Computed values

Within rev-vdW-DF2//r2SCAN+rVV10, the etch step *Hf + *NH2 + HCl(g) → *Hf-Cl + NH3(g) (HCl turning NH2 into NH3) on aminated m-HfO2(001) with 3.8 bridging NH2 and 3.8 bridging OH per nm² (surface area of 1.06 nm² per cell) (remark: not checked against measurements; a better way to the gas may need less; no saddle was found; the barrier from the intact adsorbed state is unknown; the surface is metastable, as it has a lower form) is found to have an overall activation barrier including product desorption (maximum energy increase from any state to a subsequent one) of 1.06 eV.
Within r2SCAN+rVV10 on rescaled rev-vdW-DF2 geometries, outward diffusion of N at the Al-terminated θ-CuAl2(001) surface (1.4 N atoms/nm², from its most stable site 2.15 to 5 Å deep to that up to 2.15 Å deep) (remark: not checked against measurements) is found to have an overall ΔE‡ (no ZPE correction) of 1.31 eV.
diffusion of subsurface F toward the Si-terminated C54-TiSi2(111) surface (axes a < b < c, the most weakly bound atom of an adsorbed layer of 10.3 F atoms/nm² (7 per cell), with the others left on the surface, from its most stable site up to 2.15 Å deep to that on the surface) was studied in BEEF-vdW on rescaled rev-vdW-DF2 geometries (remark: not checked against measurements; the clean surface is partly reconstructed; the layer reconstructs the surface, and other reconstructions may be lower; a whole plane shifted sideways, so it may depend on the slab's size; the saddle leads to a state with a displaced host atom), where its overall ΔE‡ (no ZPE correction) equals 0.20 eV.
Within rev-vdW-DF2//r2SCAN+rVV10, the reaction O-H* + Hf(NEtMe)4 → O-Hf(NEtMe)3* + HNEtMe (first ligand exchange) on Si(100)-(2×1) with one OH and one H per dimer, all OH on the same side of the dimer row (A = 1.18 nm² per surface cell) (remark: r2SCAN+rVV10 missed its lab check on barriers; no saddle was found; the barrier from the intact adsorbed state is unknown) is found to have an effective energy barrier including the desorption step (largest climb from any state to any later state) of 0.58 eV.
Within RPBE//r2SCAN+rVV10, the etch step *Ru + *O → RuO(g) (the Ru is an adatom, and takes O from the terrace) on Ru(0001) with a terrace O coverage of 1.0 nm⁻² (surface area of 1.01 nm² per cell) (remark: not checked against measurements; its electronic state is in doubt; the open-shell product is less sure) is found to have an overall activation barrier including product desorption (maximum energy increase from any state to a subsequent one) of 4.25 eV.
migration of the C atom deeper into Mo at its (110) surface (C coverage 1.8 atoms/nm², from the most stable surface site to the most stable subsurface site up to 2.15 Å deep) was studied in rev-vdW-DF2, where its overall ΔE‡ (no ZPE correction) equals 1.63 eV, its zero-point energy (ZPE) contribution to the activation barrier equals -0.01 eV and its attempt frequency ν0 (T = 300 °C) equals 4.3e+12 s⁻¹.
inward diffusion of H at the Al/Rh-terminated RhAl(110) surface (the most weakly bound atom of an adsorbed layer of 10.6 H atoms/nm² (8 per cell), with the others left on the surface, from its most stable site on the surface to that up to 2.15 Å deep) was studied in r2SCAN+rVV10 on rescaled rev-vdW-DF2 geometries (remark: not checked against measurements), where its overall ΔE‡ (no ZPE correction) equals 1.23 eV.
Within r2SCAN+rVV10 on rescaled rev-vdW-DF2 geometries, outward F diffusion at Mo3Si(110) (Si-terminated) (1.5 at./nm² of F, subsurface-to-surface migration between the most stable sites, starting depth up to 2.15 Å) (remark: not checked against measurements; the saddle leads to a state with a displaced host atom) is found to have an overall ΔE‡ (no ZPE correction) of 0.22 eV.
Within rev-vdW-DF2, outward diffusion of C at the Ta(110) surface (1.6 C atoms/nm², from its most stable site up to 2.15 Å deep to that on the surface) is found to have an overall ΔE‡ (no ZPE correction) of 1.26 eV, a zero-point energy (ZPE) contribution to the activation barrier of -0.05 eV and an attempt frequency ν0 (T = 300 °C) of 1e+13 s⁻¹.
The etch step (*C)3SiH + F(g) → (*C)3Si• + HF(g) (F• taking H) on 4H-SiC(0001) slab whose top-layer Si atoms are each capped with a single H (simulation cell of 0.98 nm²) was studied in rev-vdW-DF2//r2SCAN+rVV10 (remark: r2SCAN+rVV10 missed its lab check on barriers; a lower path may exist; no saddle was found; on the hexagonally stacked one of this polytype's two terraces; semilocal DFT tends to lower or remove radicals' barriers), where its overall Ea (max. rise from any state to a later one, incl. desorption) equals 0.20 eV.
Within rev-vdW-DF2, N diffusion into the Al/Sc-terminated Al3Sc(111) surface (N coverage 1.1 atoms/nm², from the most stable surface site to the most stable subsurface site up to 2.15 Å deep) (remark: not checked against measurements) is found to have an overall ΔE‡ (no ZPE correction) of 0.34 eV, a zero-point energy (ZPE) contribution to the activation barrier of -0.03 eV and an attempt frequency ν0 (T = 300 °C) of 7.9e+12 s⁻¹.
Within rev-vdW-DF2//r2SCAN+rVV10, the etch step (*O)3SiF + HF(g) + H2O(g) → (*O)2SiF2 + *OH + H2O(g) (HF breaking the Si-O back bond, with H2O as the proton's relay) on fluorine-covered α-cristobalite SiO2(101) at 4.9 F atoms/nm² (simulation cell of 1.63 nm²) (remark: r2SCAN+rVV10 missed its lab check on barriers; a better way to the gas may need less; a lower path may exist) is found to have an overall Ea (max. rise from any state to a later one, incl. desorption) of 1.04 eV.
The reaction O-H* + Zr(NMe2)4 → O-Zr(NMe2)3* + HNMe2 (first ligand exchange) on hydroxylated (001) surface of monoclinic ZrO2, bearing 7.5 bridging OH groups per square nanometre (A = 1.07 nm² per surface cell) was studied in HSE06-D3(BJ)//r2SCAN+rVV10 (remark: r2SCAN+rVV10 missed its lab check on barriers; includes a rearrangement after desorption; no saddle was found; other bonds change too; the barrier from the intact adsorbed state is unknown), where its effective energy barrier including the desorption step (largest climb from any state to any later state) equals 0.02 eV.
Within RPBE on rescaled rev-vdW-DF2 geometries, inward diffusion of H at the Cu(110) surface (1.8 H atoms/nm², from its most stable site up to 2.15 Å deep to that 2.15 to 4.3 Å deep) is found to have an overall ΔE‡ (no ZPE correction) of 0.37 eV.
Within RPBE on rescaled rev-vdW-DF2 geometries, outward Cl diffusion at NiSi2(111) (Si-terminated) (2.0 Cl/nm², most stable site at 2.58–5.16 Å depth → most stable site at depth ≤ 2.58 Å) (remark: not checked against measurements; a whole plane shifted sideways, so it may depend on the slab's size) is found to have an overall ΔE‡ (no ZPE correction) of 0.31 eV.
Within RPBE//r2SCAN+rVV10, the ligand transfer F* + HI → I* + HF, which hands I to a top Ga atom (originally bonded to 3 F and 2 O) on fluorinated β-Ga2O3(010) with 11.6×10¹⁴ F/cm² (surface area of 1.37 nm² per cell) (remark: r2SCAN+rVV10 missed its lab check on barriers; a higher saddle may lie on the way; the ligand ends on another atom; the saddle covers only a later part of the step; the saddle may be that of another motion; the surface is metastable, as it has a lower form) is found to have an overall activation barrier including product desorption (maximum energy increase from any state to a subsequent one) of 0.14 eV.
The etch step *Re + *Cl → ReCl(g) (the Re is an adatom, and takes Cl from the terrace) on Re(0001) with a terrace Cl coverage of 1.0 nm⁻² (surface area of 1.05 nm² per cell) was studied in r2SCAN+rVV10 (remark: not checked against measurements; the open-shell product is less sure), where its overall activation barrier including product desorption (maximum energy increase from any state to a subsequent one) equals 6.84 eV.
Within rev-vdW-DF2, H diffusion toward the bulk at the tetragonal MoSi2(112) surface with Si termination (1.2 H nm⁻², initial state: lowest-energy site ≤ 2.15 Å deep, final state: lowest-energy site 2.15–4.3 Å deep) (remark: not checked against measurements) is found to have an overall ΔE‡ (no ZPE correction) of 0.30 eV, a zero-point energy (ZPE) contribution to the activation barrier of -0.03 eV and an attempt frequency ν0 (T = 300 °C) of 8.7e+12 s⁻¹.
outward diffusion of H at the Al-terminated Al3Ta(110) surface (the most weakly bound atom of an adsorbed layer of 10.0 H atoms/nm² (7 per cell), with the others left on the surface, from its most stable site up to 2.15 Å deep to that on the surface) was studied in RPBE on rescaled rev-vdW-DF2 geometries (remark: not checked against measurements), where its overall ΔE‡ (no ZPE correction) equals 0.22 eV.
B diffusion into the Si-terminated TaSi2(10-12) surface (B coverage 1.0 atoms/nm², from the most stable surface site to the most stable subsurface site up to 2.15 Å deep) was studied in r2SCAN+rVV10 on rescaled rev-vdW-DF2 geometries (remark: not checked against measurements), where its overall ΔE‡ (no ZPE correction) equals 1.37 eV.
outward diffusion of H at the ferromagnetic Co(0001) surface (2.1 H/nm², most stable site at 2.15–4.3 Å depth → most stable site at depth ≤ 2.15 Å) was studied in r2SCAN+rVV10 on rescaled rev-vdW-DF2 geometries, where its overall ΔE‡ (no ZPE correction) equals 0.74 eV.
outward B diffusion at RuAl(100) (Al-terminated) (1.4 at./nm² of B, subsurface-to-surface migration between the most stable sites, starting depth up to 2.15 Å) was studied in BEEF-vdW on rescaled rev-vdW-DF2 geometries (remark: not checked against measurements; metastable, as a structure with a displaced host atom lies lower), where its overall ΔE‡ (no ZPE correction) equals 0.95 eV.
inward diffusion of O at the Al/Co-terminated CoAl(110) surface (1.5 O atoms/nm², from its most stable site up to 2.15 Å deep to that 2.15 to 4.3 Å deep) was studied in BEEF-vdW on rescaled rev-vdW-DF2 geometries (remark: not checked against measurements), where its overall ΔE‡ (no ZPE correction) equals 0.76 eV.
Within ωB97M-V//r2SCAN+rVV10, the ligand transfer F* + Si(CH3)4 → CH3* + SiF(CH3)3, which hands CH3 to a top Al atom (originally bonded to 6 F) on α-AlF3(01-12) at its sixfold-coordinated site (surface area of 1.92 nm² per cell) (remark: r2SCAN+rVV10 missed its lab check on barriers; a lower path may exist; the product has a lower form) is found to have an overall activation barrier including product desorption (maximum energy increase from any state to a subsequent one) of 2.59 eV.